Relaxed structures from a DFT study of the etch step (*Si)2SiF2 + Br2(g) → (*Si)SiBrF2 + *SiBr (Br2 breaking the Si-Si back bond; once the site has reacted with 1 F2) on Si(100)-(2×1), with one F on each dimer atom

They can include metastable forms, forms that only their symmetry keeps from distorting, and reference structures, such as a clean host or a free molecule. Many lattices were held, and may come from another functional. Learned potentials proposed many of the starting structures, and made any amorphous part.

A slab (2 Br, 10 F, 16 H and 56 Si atoms), relaxed in r2SCAN+rVV10 with the first 32 atoms held:
84
Lattice="10.8715 0 0 0 10.8715 0 0 0 27.5" pbc="T T F"
H 0.806 0.806 6.004
H 6.24 0.804 6
H 1.912 1.912 6.004
H 7.35 1.914 6
H 3.523 3.523 6.004
H 8.957 3.522 6
H 4.63 4.63 6.004
H 10.068 4.632 6
H 0.804 6.24 6
H 6.241 6.241 6.004
H 1.914 7.35 6
H 7.348 7.348 6.004
H 3.522 8.957 6
H 8.959 8.959 6.004
H 4.632 10.068 6
H 10.066 10.066 6.004
Si 0 0 6.927
Si 5.436 0 6.927
Si 2.718 2.718 6.927
Si 8.154 2.718 6.927
Si 0 5.436 6.927
Si 5.436 5.436 6.927
Si 2.718 8.154 6.927
Si 8.154 8.154 6.927
Si 4.077 1.359 8.286
Si 9.513 1.359 8.286
Si 1.359 4.077 8.286
Si 6.795 4.077 8.286
Si 4.077 6.795 8.286
Si 9.513 6.795 8.286
Si 1.359 9.513 8.286
Si 6.795 9.513 8.286
Si 8.136 0.018 9.644
Si 5.459 2.699 9.643
Si 10.866 2.731 9.638
Si 8.154 5.423 9.639
Si 2.696 5.459 9.643
Si 0.023 8.135 9.643
Si 5.422 8.159 9.64
Si 2.732 10.862 9.639
Si 4.08 4.084 10.926
Si 9.519 9.514 10.931
Si 1.376 1.372 10.953
Si 9.51 4.077 11.021
Si 6.773 6.778 10.962
Si 4.075 9.507 11.033
Si 6.796 1.36 11.068
Si 1.363 6.798 11.073
Si 0.009 0.006 12.263
Si 2.752 2.742 12.282
Si 5.397 5.417 12.311
Si 8.156 8.146 12.25
Si 8.181 2.729 12.427
Si 10.843 5.425 12.42
Si 2.733 8.174 12.45
Si 5.423 10.849 12.427
Si 9.561 1.301 13.722
Si 4.016 1.376 13.718
Si 1.365 4.003 13.688
Si 6.787 4.143 13.713
Si 9.469 6.854 13.718
Si 6.859 9.465 13.701
Si 1.307 9.567 13.732
Si 4.13 6.779 13.765
Si 2.205 0.497 14.945
Si 0.485 2.208 14.933
Si 7.676 5.95 14.936
Si 5.975 7.678 14.933
Si 10.36 8.669 14.915
Si 8.662 10.36 14.913
Si 5.574 2.592 14.984
Si 2.549 5.54 14.993
F 1.426 6.599 15.428
F 6.651 1.5 15.453
F 5.002 3.191 16.332
F 3.078 4.892 16.336
F 0.1 2.627 16.431
F 8.053 5.553 16.442
F 5.657 8.129 16.446
F 2.613 0.133 16.451
F 10.635 8.39 16.466
F 8.374 10.64 16.462
Br 3.275 7.825 17.953
Br 1.412 7.002 18.994

A slab (2 Br, 10 F, 16 H and 56 Si atoms), relaxed in r2SCAN+rVV10 with the first 32 atoms held:
84
Lattice="10.8715 0 0 0 10.8715 0 0 0 27.5" pbc="T T F"
H 0.806 0.806 6.004
H 6.24 0.804 6
H 1.912 1.912 6.004
H 7.35 1.914 6
H 3.523 3.523 6.004
H 8.957 3.522 6
H 4.63 4.63 6.004
H 10.068 4.632 6
H 0.804 6.24 6
H 6.241 6.241 6.004
H 1.914 7.35 6
H 7.348 7.348 6.004
H 3.522 8.957 6
H 8.959 8.959 6.004
H 4.632 10.068 6
H 10.066 10.066 6.004
Si 0 0 6.927
Si 5.436 0 6.927
Si 2.718 2.718 6.927
Si 8.154 2.718 6.927
Si 0 5.436 6.927
Si 5.436 5.436 6.927
Si 2.718 8.154 6.927
Si 8.154 8.154 6.927
Si 4.077 1.359 8.286
Si 9.513 1.359 8.286
Si 1.359 4.077 8.286
Si 6.795 4.077 8.286
Si 4.077 6.795 8.286
Si 9.513 6.795 8.286
Si 1.359 9.513 8.286
Si 6.795 9.513 8.286
Si 8.136 0.017 9.645
Si 5.457 2.696 9.641
Si 10.866 2.733 9.641
Si 8.162 5.421 9.639
Si 2.693 5.458 9.641
Si 0.017 8.134 9.643
Si 5.425 8.159 9.639
Si 2.731 10.869 9.638
Si 4.072 4.074 10.922
Si 9.511 9.508 10.936
Si 1.376 1.379 10.96
Si 9.514 4.079 11.033
Si 6.784 6.777 10.958
Si 4.079 9.517 11.021
Si 6.799 1.362 11.067
Si 1.352 6.792 11.069
Si 0.005 0.005 12.254
Si 2.742 2.754 12.302
Si 5.406 5.404 12.283
Si 8.154 8.142 12.27
Si 8.181 2.73 12.435
Si 10.844 5.424 12.446
Si 2.724 8.183 12.412
Si 5.429 10.85 12.424
Si 9.569 1.301 13.722
Si 4.016 1.371 13.713
Si 1.369 4.016 13.741
Si 6.774 4.14 13.716
Si 4.136 6.791 13.687
Si 9.464 6.847 13.749
Si 6.856 9.471 13.718
Si 1.302 9.558 13.71
Si 2.213 0.472 14.931
Si 0.498 2.182 14.948
Si 7.632 5.965 14.931
Si 5.93 7.683 14.92
Si 10.37 8.671 14.924
Si 8.67 10.361 14.919
Si 5.578 2.569 14.987
Si 2.613 5.572 14.98
F 6.68 1.476 15.397
F 1.559 6.655 15.511
F 3.289 4.959 16.273
F 2.614 0.082 16.432
F 5.035 3.103 16.373
F 5.522 8.054 16.425
F 0.125 2.509 16.469
F 7.934 5.58 16.466
F 10.678 8.416 16.472
F 8.382 10.644 16.467
Br 10.271 5.34 17.992
Br 1.389 4.95 19.052

A slab (2 Br, 10 F, 16 H and 56 Si atoms), relaxed in r2SCAN+rVV10 with the first 32 atoms held:
84
Lattice="10.8715 0 0 0 10.8715 0 0 0 27.5" pbc="T T F"
H 0.806 0.806 6.004
H 6.24 0.804 6
H 1.912 1.912 6.004
H 7.35 1.914 6
H 3.523 3.523 6.004
H 8.957 3.522 6
H 4.63 4.63 6.004
H 10.068 4.632 6
H 0.804 6.24 6
H 6.241 6.241 6.004
H 1.914 7.35 6
H 7.348 7.348 6.004
H 3.522 8.957 6
H 8.959 8.959 6.004
H 4.632 10.068 6
H 10.066 10.066 6.004
Si 0 0 6.927
Si 5.436 0 6.927
Si 2.718 2.718 6.927
Si 8.154 2.718 6.927
Si 0 5.436 6.927
Si 5.436 5.436 6.927
Si 2.718 8.154 6.927
Si 8.154 8.154 6.927
Si 4.077 1.359 8.286
Si 9.513 1.359 8.286
Si 1.359 4.077 8.286
Si 6.795 4.077 8.286
Si 4.077 6.795 8.286
Si 9.513 6.795 8.286
Si 1.359 9.513 8.286
Si 6.795 9.513 8.286
Si 8.136 0.018 9.644
Si 5.459 2.699 9.643
Si 10.866 2.731 9.638
Si 8.154 5.423 9.638
Si 2.696 5.46 9.643
Si 0.022 8.135 9.643
Si 5.422 8.159 9.64
Si 2.732 10.861 9.639
Si 4.081 4.083 10.925
Si 9.518 9.514 10.932
Si 1.376 1.371 10.952
Si 9.509 4.077 11.02
Si 6.773 6.778 10.961
Si 4.075 9.507 11.033
Si 6.796 1.36 11.068
Si 1.362 6.797 11.073
Si 0.009 0.006 12.263
Si 2.752 2.741 12.278
Si 5.399 5.415 12.309
Si 8.154 8.147 12.251
Si 8.181 2.729 12.429
Si 10.84 5.425 12.419
Si 2.732 8.174 12.449
Si 5.423 10.85 12.428
Si 9.561 1.3 13.723
Si 4.014 1.378 13.716
Si 1.363 4 13.682
Si 6.788 4.143 13.715
Si 9.467 6.854 13.718
Si 6.857 9.464 13.704
Si 1.307 9.567 13.732
Si 4.131 6.778 13.76
Si 2.206 0.497 14.944
Si 0.485 2.208 14.933
Si 7.676 5.951 14.94
Si 5.97 7.678 14.938
Si 10.361 8.668 14.915
Si 8.662 10.358 14.914
Si 5.574 2.592 14.983
Si 2.55 5.536 14.983
F 6.651 1.496 15.446
F 1.427 6.597 15.415
F 5.005 3.187 16.335
F 3.08 4.888 16.325
F 2.619 0.131 16.448
F 0.103 2.632 16.43
F 8.062 5.551 16.443
F 5.639 8.129 16.447
F 10.638 8.386 16.466
F 8.374 10.638 16.464
Br 3.191 7.78 17.989
Br 1.371 6.758 18.925

A slab (2 Br, 10 F, 16 H and 56 Si atoms), relaxed in r2SCAN+rVV10 with the first 32 atoms held:
84
Lattice="10.8715 0 0 0 10.8715 0 0 0 27.5" pbc="T T F"
H 0.806 0.806 6.004
H 6.24 0.804 6
H 1.912 1.912 6.004
H 7.35 1.914 6
H 3.523 3.523 6.004
H 8.957 3.522 6
H 4.63 4.63 6.004
H 10.068 4.632 6
H 0.804 6.24 6
H 6.241 6.241 6.004
H 1.914 7.35 6
H 7.348 7.348 6.004
H 3.522 8.957 6
H 8.959 8.959 6.004
H 4.632 10.068 6
H 10.066 10.066 6.004
Si 0 0 6.927
Si 5.436 0 6.927
Si 2.718 2.718 6.927
Si 8.154 2.718 6.927
Si 0 5.436 6.927
Si 5.436 5.436 6.927
Si 2.718 8.154 6.927
Si 8.154 8.154 6.927
Si 4.077 1.359 8.286
Si 9.513 1.359 8.286
Si 1.359 4.077 8.286
Si 6.795 4.077 8.286
Si 4.077 6.795 8.286
Si 9.513 6.795 8.286
Si 1.359 9.513 8.286
Si 6.795 9.513 8.286
Si 8.136 0.019 9.645
Si 5.458 2.698 9.643
Si 10.866 2.731 9.638
Si 8.154 5.424 9.638
Si 2.696 5.46 9.643
Si 0.021 8.136 9.643
Si 5.422 8.159 9.641
Si 2.733 10.861 9.638
Si 4.081 4.084 10.926
Si 9.516 9.513 10.933
Si 1.377 1.371 10.952
Si 9.508 4.077 11.021
Si 6.774 6.778 10.962
Si 4.076 9.509 11.033
Si 6.795 1.361 11.069
Si 1.361 6.798 11.072
Si 0.009 0.005 12.261
Si 2.752 2.742 12.279
Si 5.4 5.416 12.31
Si 8.153 8.147 12.254
Si 8.18 2.73 12.43
Si 10.84 5.426 12.419
Si 2.732 8.176 12.446
Si 5.424 10.85 12.43
Si 9.562 1.3 13.721
Si 4.014 1.379 13.717
Si 1.363 4.002 13.683
Si 6.787 4.145 13.719
Si 9.466 6.853 13.72
Si 6.857 9.464 13.709
Si 1.306 9.567 13.73
Si 4.131 6.78 13.757
Si 2.204 0.497 14.943
Si 0.485 2.209 14.932
Si 7.674 5.953 14.944
Si 5.966 7.678 14.941
Si 10.363 8.666 14.916
Si 8.665 10.358 14.915
Si 5.577 2.587 14.986
Si 2.556 5.534 14.98
F 6.661 1.488 15.427
F 1.437 6.59 15.433
F 3.106 4.875 16.309
F 2.615 0.129 16.447
F 0.104 2.631 16.43
F 5.021 3.161 16.351
F 8.058 5.557 16.449
F 5.63 8.122 16.451
F 10.643 8.383 16.466
F 8.379 10.641 16.465
Br 3.183 7.741 18.024
Br 1.368 6.682 18.928

A slab (2 Br, 10 F, 16 H and 56 Si atoms), relaxed in r2SCAN+rVV10 with the first 32 atoms held:
84
Lattice="10.8715 0 0 0 10.8715 0 0 0 27.5" pbc="T T F"
H 0.806 0.806 6.004
H 6.24 0.804 6
H 1.912 1.912 6.004
H 7.35 1.914 6
H 3.523 3.523 6.004
H 8.957 3.522 6
H 4.63 4.63 6.004
H 10.068 4.632 6
H 0.804 6.24 6
H 6.241 6.241 6.004
H 1.914 7.35 6
H 7.348 7.348 6.004
H 3.522 8.957 6
H 8.959 8.959 6.004
H 4.632 10.068 6
H 10.066 10.066 6.004
Si 0 0 6.927
Si 5.436 0 6.927
Si 2.718 2.718 6.927
Si 8.154 2.718 6.927
Si 0 5.436 6.927
Si 5.436 5.436 6.927
Si 2.718 8.154 6.927
Si 8.154 8.154 6.927
Si 4.077 1.359 8.286
Si 9.513 1.359 8.286
Si 1.359 4.077 8.286
Si 6.795 4.077 8.286
Si 4.077 6.795 8.286
Si 9.513 6.795 8.286
Si 1.359 9.513 8.286
Si 6.795 9.513 8.286
Si 8.13 0.023 9.642
Si 0.009 2.722 9.643
Si 5.438 2.705 9.643
Si 8.18 5.415 9.604
Si 2.697 5.455 9.648
Si 0.024 8.124 9.638
Si 5.411 8.167 9.636
Si 2.727 0.001 9.673
Si 6.828 6.798 10.887
Si 9.532 9.518 10.909
Si 1.403 1.424 11.017
Si 4.071 4.088 10.953
Si 9.507 4.068 10.996
Si 6.769 1.363 11.055
Si 1.333 6.762 11.078
Si 4.047 9.468 11.072
Si 5.522 5.4 12.204
Si 8.146 8.175 12.222
Si 0.042 10.845 12.243
Si 5.37 0.005 12.418
Si 8.178 2.73 12.39
Si 2.727 2.855 12.422
Si 10.786 5.421 12.431
Si 2.673 8.1 12.505
Si 9.543 1.268 13.622
Si 4.331 6.802 13.623
Si 6.855 9.53 13.648
Si 6.815 4.125 13.712
Si 9.421 6.864 13.696
Si 3.988 1.397 13.759
Si 1.215 4.069 13.847
Si 1.272 9.529 13.783
Si 0.387 2.122 14.911
Si 7.646 5.974 14.931
Si 6.029 7.758 14.88
Si 10.249 8.688 14.904
Si 8.627 10.407 14.851
Si 2.171 0.481 14.958
Si 5.631 2.534 14.986
F 6.747 1.401 15.24
Br 4.101 5.136 15.214
Si 1.299 5.205 15.939
F 10.598 5.311 16.195
F 10.771 2.403 16.412
F 5.537 8.128 16.359
F 8.365 10.683 16.404
F 2.551 0.114 16.472
F 5.219 2.89 16.482
F 7.917 5.6 16.461
Br 2.017 7.246 16.486
F 10.259 8.421 16.486
F 1.866 4.233 17.053

A slab (2 Br, 10 F, 16 H and 56 Si atoms), relaxed in r2SCAN+rVV10 with the first 32 atoms held:
84
Lattice="10.8715 0 0 0 10.8715 0 0 0 27.5" pbc="T T F"
H 0.806 0.806 6.004
H 6.24 0.804 6
H 1.912 1.912 6.004
H 7.35 1.914 6
H 3.523 3.523 6.004
H 8.957 3.522 6
H 4.63 4.63 6.004
H 10.068 4.632 6
H 0.804 6.24 6
H 6.241 6.241 6.004
H 1.914 7.35 6
H 7.348 7.348 6.004
H 3.522 8.957 6
H 8.959 8.959 6.004
H 4.632 10.068 6
H 10.066 10.066 6.004
Si 0 0 6.927
Si 5.436 0 6.927
Si 2.718 2.718 6.927
Si 8.154 2.718 6.927
Si 0 5.436 6.927
Si 5.436 5.436 6.927
Si 2.718 8.154 6.927
Si 8.154 8.154 6.927
Si 4.077 1.359 8.286
Si 9.513 1.359 8.286
Si 1.359 4.077 8.286
Si 6.795 4.077 8.286
Si 4.077 6.795 8.286
Si 9.513 6.795 8.286
Si 1.359 9.513 8.286
Si 6.795 9.513 8.286
Si 2.716 0.039 9.623
Si 8.129 0.015 9.632
Si 5.437 2.703 9.645
Si 10.866 2.745 9.643
Si 2.702 5.439 9.645
Si 0.035 8.098 9.637
Si 5.432 8.156 9.627
Si 8.167 5.422 9.678
Si 9.502 9.469 10.877
Si 4.106 9.574 10.944
Si 1.371 1.41 10.978
Si 6.788 1.37 11.044
Si 4.035 4.043 10.964
Si 6.736 6.765 10.996
Si 9.579 4.102 11.081
Si 1.376 6.757 11.083
Si 8.169 8.12 12.249
Si 10.851 10.844 12.166
Si 2.748 8.254 12.282
Si 2.728 2.742 12.409
Si 8.168 2.744 12.381
Si 5.33 5.377 12.352
Si 5.44 10.849 12.417
Si 0.087 5.388 12.582
Si 9.498 1.231 13.582
Si 4.188 7.021 13.641
Si 1.293 9.545 13.603
Si 4.011 1.309 13.748
Si 6.786 4.122 13.705
Si 9.478 6.825 13.73
Si 6.901 9.48 13.685
Si 1.414 3.928 14.001
Si 2.154 0.399 14.91
Si 0.352 2.011 14.875
Si 7.674 5.934 14.939
Si 6.034 7.712 14.905
Si 10.392 8.658 14.86
Si 8.688 10.357 14.887
Si 5.488 2.65 14.968
Br 2.641 6.971 15.322
F 6.464 1.684 15.779
F 4.706 3.539 16.036
F 10.548 2.201 16.322
Si 1.925 4.306 16.387
F 5.599 8.086 16.4
F 10.811 8.324 16.373
F 8.378 10.697 16.416
F 2.524 10.783 16.387
F 8.017 5.54 16.451
F 0.445 4.807 16.703
F 2.115 2.756 16.77
Br 3.116 5.178 18.036

A slab (2 Br, 10 F, 16 H and 56 Si atoms), relaxed in r2SCAN+rVV10 with the first 32 atoms held:
84
Lattice="10.8715 0 0 0 10.8715 0 0 0 27.5" pbc="T T F"
H 0.806 0.806 6.004
H 6.24 0.804 6
H 1.912 1.912 6.004
H 7.35 1.914 6
H 3.523 3.523 6.004
H 8.957 3.522 6
H 4.63 4.63 6.004
H 10.068 4.632 6
H 0.804 6.24 6
H 6.241 6.241 6.004
H 1.914 7.35 6
H 7.348 7.348 6.004
H 3.522 8.957 6
H 8.959 8.959 6.004
H 4.632 10.068 6
H 10.066 10.066 6.004
Si 0 0 6.927
Si 5.436 0 6.927
Si 2.718 2.718 6.927
Si 8.154 2.718 6.927
Si 0 5.436 6.927
Si 5.436 5.436 6.927
Si 2.718 8.154 6.927
Si 8.154 8.154 6.927
Si 4.077 1.359 8.286
Si 9.513 1.359 8.286
Si 1.359 4.077 8.286
Si 6.795 4.077 8.286
Si 4.077 6.795 8.286
Si 9.513 6.795 8.286
Si 1.359 9.513 8.286
Si 6.795 9.513 8.286
Si 2.719 0.03 9.608
Si 8.124 0.023 9.638
Si 5.448 2.705 9.648
Si 10.858 2.749 9.644
Si 2.703 5.442 9.646
Si 0.03 8.112 9.636
Si 5.439 8.14 9.629
Si 8.161 5.416 9.68
Si 1.374 1.4 10.949
Si 9.498 9.481 10.886
Si 4.114 9.571 10.923
Si 4.053 4.057 10.963
Si 6.723 6.736 11.016
Si 6.798 1.385 11.066
Si 9.558 4.094 11.094
Si 1.377 6.774 11.072
Si 10.842 0.012 12.167
Si 8.174 8.094 12.23
Si 2.743 8.28 12.267
Si 2.755 2.71 12.354
Si 8.146 2.769 12.448
Si 5.296 5.378 12.421
Si 5.445 10.834 12.396
Si 0.081 5.402 12.551
Si 9.526 1.263 13.631
Si 6.916 9.458 13.647
Si 1.267 9.557 13.577
Si 4.004 1.283 13.734
Si 9.465 6.808 13.73
Si 4.134 7.056 13.682
Si 6.718 4.115 13.827
Si 1.454 3.932 13.891
Si 10.385 8.648 14.837
Si 2.155 0.384 14.898
Si 0.42 2.061 14.887
Si 6.007 7.746 14.924
Si 8.705 10.332 14.865
F 6.857 1.276 14.975
Si 5.657 2.354 15.011
Si 7.646 5.962 14.968
Br 2.416 7.051 15.237
Si 2.478 4.305 16.045
F 10.793 2.401 16.376
F 5.616 8.21 16.405
F 10.797 8.328 16.358
F 8.411 10.621 16.412
F 2.528 10.756 16.371
F 2.662 2.775 16.497
F 8.018 5.617 16.489
F 5.381 2.36 16.568
Br 4.471 5.082 16.735
F 1.371 4.871 17.023

A slab (2 Br, 10 F, 16 H and 56 Si atoms), relaxed in r2SCAN+rVV10 with the first 32 atoms held:
84
Lattice="10.8715 0 0 0 10.8715 0 0 0 27.5" pbc="T T F"
H 0.806 0.806 6.004
H 6.24 0.804 6
H 1.912 1.912 6.004
H 7.35 1.914 6
H 3.523 3.523 6.004
H 8.958 3.522 6
H 4.63 4.63 6.004
H 10.068 4.632 6
H 0.804 6.24 6
H 6.241 6.241 6.004
H 7.348 7.348 6.004
H 1.914 7.35 6
H 3.522 8.958 6
H 8.959 8.959 6.004
H 4.632 10.068 6
H 10.066 10.066 6.004
Si 0 0 6.927
Si 5.436 0 6.927
Si 2.718 2.718 6.927
Si 8.154 2.718 6.927
Si 0 5.436 6.927
Si 5.436 5.436 6.927
Si 2.718 8.154 6.927
Si 8.154 8.154 6.927
Si 4.077 1.359 8.286
Si 9.513 1.359 8.286
Si 1.359 4.077 8.286
Si 6.795 4.077 8.286
Si 4.077 6.795 8.286
Si 9.513 6.795 8.286
Si 1.359 9.513 8.286
Si 6.795 9.513 8.286
Si 8.132 0.029 9.637
Si 0.005 2.718 9.633
Si 5.45 2.709 9.648
Si 2.717 5.448 9.643
Si 8.126 5.433 9.615
Si 0.043 8.123 9.633
Si 5.412 8.16 9.646
Si 2.734 10.869 9.676
Si 9.448 4.038 10.945
Si 9.545 9.526 10.883
Si 1.408 1.43 11.012
Si 4.103 4.105 10.968
Si 6.759 6.774 10.965
Si 6.776 1.363 11.062
Si 1.383 6.773 11.063
Si 4.065 9.475 11.077
Si 8.162 8.178 12.177
Si 0.042 10.858 12.235
Si 10.765 5.403 12.275
Si 5.399 0.005 12.431
Si 8.17 2.714 12.427
Si 2.777 2.846 12.404
Si 5.437 5.404 12.377
Si 2.743 8.098 12.521
Si 9.483 6.865 13.586
Si 6.915 9.521 13.625
Si 9.546 1.23 13.669
Si 1.095 3.977 13.674
Si 1.333 9.553 13.717
Si 4.031 1.409 13.79
Si 6.832 4.13 13.786
Si 4.225 6.784 13.864
Si 10.389 8.617 14.846
Si 0.417 2.107 14.911
Si 7.766 5.997 14.894
Si 6.117 7.761 14.862
Si 8.703 10.308 14.885
Si 2.203 0.477 14.953
F 6.836 1.341 15.148
Si 5.703 2.483 15.058
Br 1.05 5.525 15.372
F 3.467 4.116 15.801
Si 3.909 5.655 15.928
F 0.024 2.526 16.406
F 5.445 5.424 16.358
F 8.26 5.662 16.379
F 5.792 8.234 16.364
F 10.729 8.21 16.363
F 8.418 10.582 16.436
F 2.564 0.09 16.466
F 5.416 2.726 16.594
Br 3.137 6.75 17.66
